DFT results

Crystal	System	Theory	Remark	Result
CH3N(C)CH on W(110)	-	rev-vdW-DF2	this method missed its lab check	ΔE_form with CH4, NH3 and H2 gases as the energy reference 2.30 eV
Cl-doped amorphous In-Ga-O (one Cl_O, In:Ga = 3:1)	in place of an O atom that was bonded to Ga at 1.84 and 1.88 Å and In at 2.18 Å, Fermi level at the bottom of the conduction band, with 1/2 Cl2 and 1/2 O2 as references	r2SCAN	a learned potential made the glass; not checked against measurements; one site in one model	defect formation energy E^f[X^q] for q = +1 1.99 eV